Formula & Space group & Method & Result \\
\hline
In₄NAs₂Bi & #156 & GGA-PBEsol & density of states within about 0.2 eV of the Fermi level 0.223 states/eV per atom; shear modulus (Hill average) 14.70 GPa; Young's modulus (Hill average) 40.36 GPa; elastic constant C11 74.54 GPa; elastic constant C12 41.59 GPa; elastic constant C13 36.69 GPa \\
ScO₂ & #2 & LDA & density of states within about 0.2 eV of the Fermi level 0.318 states/eV per atom \\
ZrTiMoPd & #216 & MS-PBEl & density of states within about 0.2 eV of the Fermi level 0.443 states/eV per atom; mean Fermi velocity 3.748 10⁵ m/s \\
B2 PdCu & - & SCAN & density of states within about 0.2 eV of the Fermi level 0.884 states/eV per atom; mean Fermi velocity 3.320 10⁵ m/s \\